First-principles data

When MoRh2Pt [Pmm2] (+2.25% uniaxial strain along [010]) is calculated with vdW-DF-C09, the calculated band gap Eg is 0.00 eV.
When Si2H4O2SSe [Pc] is calculated with DD-RSH-CAM, the calculated band gap Eg is 5.67 eV.